First-principles data

MgTaRuRh (F-43m) | r²SCAN | states at Fermi level with spin-orbit coupling 0.07 per eV per atom | cohesive energy with spin-orbit coupling 5.73 eV/atom
Hf5MnFe4 (P4/mmm) | r²SCAN | states at Fermi level with spin-orbit coupling 0.54 per eV per atom | cohesive energy with spin-orbit coupling 5.29 eV/atom
Mg2Ir2In (Immm) | r²SCAN | states at Fermi level with spin-orbit coupling 0.33 per eV per atom
YPd5Sn2 (Immm) | r²SCAN | states at Fermi level with spin-orbit coupling 0.40 per eV per atom
VTeS (C2/m) | r2SCAN+rVV10 | states at Fermi level with spin-orbit coupling 0.40 per eV per atom
LiSc2SnO (P4/mmm) | r²SCAN | states at Fermi level with spin-orbit coupling 0.36 per eV per atom
Na3FeSn3S8 (R-3m) | r²SCAN | states at Fermi level with spin-orbit coupling 0.20 per eV per atom
TiTaNbW (Cmm2) | r²SCAN | states at Fermi level with spin-orbit coupling 1.20 per eV per atom | cohesive energy with spin-orbit coupling 6.51 eV/atom
Hf6FeSe2 (P-62m) | r²SCAN | states at Fermi level with spin-orbit coupling 0.47 per eV per atom
Mo5Pt3 (Cmmm) | r²SCAN | states at Fermi level with spin-orbit coupling 0.67 per eV per atom
Cu4AuZn5 (P4/mmm) | r²SCAN | states at Fermi level with spin-orbit coupling 0.24 per eV per atom
TaVWRu (F-43m) | r²SCAN | states at Fermi level with spin-orbit coupling 0.29 per eV per atom | cohesive energy with spin-orbit coupling 6.69 eV/atom
Sc2MgIr3 (Cmmm) | r²SCAN | states at Fermi level with spin-orbit coupling 0.29 per eV per atom | cohesive energy with spin-orbit coupling 5.70 eV/atom
Zr3Ir2Zn (P4/mmm) | r²SCAN | states at Fermi level with spin-orbit coupling 0.63 per eV per atom | cohesive energy with spin-orbit coupling 5.86 eV/atom
TiTaMn (I4mm) | r²SCAN | states at Fermi level with spin-orbit coupling 0.87 per eV per atom | cohesive energy with spin-orbit coupling 5.19 eV/atom
SrPtBi3 (Pmn21) | r2SCAN+rVV10 | states at Fermi level with spin-orbit coupling 0.45 per eV per atom
MnPd3Au12 (P4/mmm) | r²SCAN | states at Fermi level with spin-orbit coupling 0.35 per eV per atom
CaCuSn (P-6m2) | r²SCAN | states at Fermi level with spin-orbit coupling 0.26 per eV per atom
Ca3Sb4 (Fdd2) | r2SCAN+rVV10 | states at Fermi level with spin-orbit coupling 0.25 per eV per atom
K3TmOs2O9 (P-3m1) | r²SCAN (remark: 4f levels left out) | states at Fermi level with spin-orbit coupling 0.24 per eV per atom
Sc4AsTe2Se (P2/m) | r²SCAN | states at Fermi level with spin-orbit coupling 0.49 per eV per atom
Ca5Pt4Au (P4/mmm) | r²SCAN | states at Fermi level with spin-orbit coupling 0.21 per eV per atom
CaZrIr4Si4 (P4/mmm) | r²SCAN | states at Fermi level with spin-orbit coupling 0.22 per eV per atom | cohesive energy with spin-orbit coupling 6.18 eV/atom
KTl2S2 (R-3m) | r2SCAN+rVV10 | states at Fermi level with spin-orbit coupling 0.26 per eV per atom